DFT results

At the DFT-PBEsol level, a neutral Al_Ga center in ordered Ga0.5Al0.5P in P-4m2, No. 115 (32-atom cell, from the pure elements) shows a formation enthalpy of -0.35 eV.
At the DFT-PBE level, a neutral W vacancy in WMoSe3Te in P3m1 (24-atom cell, from the pure elements) (remark: doubtful: it includes the strain energy of another functional's geometry) shows a formation enthalpy of 4.46 eV.
At the PET-OMat-S (machine-learned potential) level, a neutral Vac_Mg center in ordered Cd0.5Mg0.5S in P3m1, No. 156 (36-atom cell, from the pure elements) shows a formation enthalpy of 5.61 eV.
According to DFT (LDA), a neutral H_i center in C15b MgCu4Sn (24-atom cell, from the pure elements) (remark: doubtful: it includes the strain energy of another functional's geometry) has a formation enthalpy of 0.14 eV.
According to vdW-DF2, a neutral Vac_As center (site 3 of 3) in Ga2AlAs3 in P-4m2, No. 115 (24-atom cell, from the pure elements) (remark: doubtful: it includes the strain energy of another functional's geometry) has a formation enthalpy of 1.62 eV.
According to MACE-MPA-0 (machine-learned potential), a neutral Vac_O center (next to 4 Mg and 2 Zn) in Mg5ZnO6 in C2/m, No. 12 (24-atom cell, from the pure elements) has a formation enthalpy of 5.97 eV.
According to DFT-PBE, a neutral Vac_C center (next to 5 Ta and 1 Zr) in ZrTa4C5 in C2/m, No. 12 (30-atom cell, from the pure elements) has a formation enthalpy of 0.56 eV.
According to DFT-r2SCAN, a neutral Vac_H center in Li2PtH4 in I4/mmm, No. 139 (28-atom cell, from the pure elements) has a formation enthalpy of 1.47 eV.
According to DFT-PBEsol, a neutral H vacancy in CsKHCl in P4mm (32-atom cell, from the pure elements) has a formation enthalpy of 0.80 eV.
At the SevenNet-l3i5 (machine-learned potential) level, a neutral P vacancy (site 2 of 2) in MgSiP2O8 in Amm2 (24-atom cell, from the pure elements) shows a formation enthalpy of 11.82 eV.
According to PBE+D3(BJ), a neutral Cu-on-Ag antisite (site 3 of 3) in CuAg7O4 in R-3m (24-atom cell, from the pure elements) (remark: doubtful: it includes the strain energy of another functional's geometry) has a formation enthalpy of -0.51 eV.
According to PBE+D3(BJ), a neutral Vac_C center in SiC in P63/mmc, No. 194 (48-atom cell, Si-rich) (remark: doubtful: it includes the strain energy of another functional's geometry) has a formation enthalpy of 1.61 eV.
According to DFT-PBEsol, a neutral Cd vacancy in ScCdAlO4 in R3m (28-atom cell, from the pure elements) has a formation enthalpy of 4.74 eV.
At the DFT-PBE level, a neutral Vac_Al center in AlGaO3 in R3c, No. 161 (40-atom cell, from the pure elements) (remark: doubtful: it includes the strain energy of another functional's geometry) shows a formation enthalpy of 12.13 eV.
At the DFT-PBEsol level, a neutral Vac_As center in ordered In0.5Ga0.5P0.75As0.25 in Pmm2, No. 25 (32-atom cell, from the pure elements) shows a formation enthalpy of 2.44 eV.
According to DFT-PBE, a neutral O_i center in orthorhombic La2Ti2O7 in Cmc21, No. 36 (44-atom cell, from the pure elements) (remark: doubtful: it includes the strain energy of another functional's geometry) has a formation enthalpy of 1.39 eV.
According to PET-MAD-S 1.6 (machine-learned potential), a neutral F interstitial in 2H-MoTe2 in P63/mmc (under +2% of biaxial strain in the (0001) plane, 24-atom cell, Te-rich) (remark: doubtful: it includes the strain energy of another functional's geometry) has a formation enthalpy of -0.97 eV.
At the DFT (LDA) level, a neutral Vac_Mo center in TaMoS4 in P-6m2, No. 187 (24-atom cell, from the pure elements) (remark: doubtful: it includes the strain energy of another functional's geometry) shows a formation enthalpy of 7.00 eV.
At the DFT (LDA) level, a neutral Hg-on-Cd antisite in CdHgI4 in P-4m2 (24-atom cell, from the pure elements) (remark: doubtful: it includes the strain energy of another functional's geometry) shows a formation enthalpy of 0.77 eV.
According to PET-OMat-S (machine-learned potential), a neutral Vac_Ge center in a sheet of GeC (32-atom cell, C-rich) has a formation enthalpy of 9.35 eV.
According to DFT (LDA), a neutral Vac_S center in ordered GeS0.5Te0.5 in Cm, No. 8 (36-atom cell, from the pure elements) has a formation enthalpy of 2.43 eV.
At the RPBE level, a neutral Sn_Ge center in ordered Sn0.5Ge0.25Si0.25O2 in P2, No. 3 (48-atom cell, from the pure elements) (remark: doubtful: it includes the strain energy of another functional's geometry) shows a formation enthalpy of 1.43 eV.
At the MACE-MPA-0 (machine-learned potential) level, a neutral Ta-on-Hf antisite in HfTa3C4 in Pm-3m (32-atom cell, from the pure elements) shows a formation enthalpy of 0.97 eV.
According to PET-OMat-S (machine-learned potential), a neutral Nb_Li center in ilmenite-type LiNbO3 (40-atom cell, from the pure elements) has a formation enthalpy of 2.40 eV.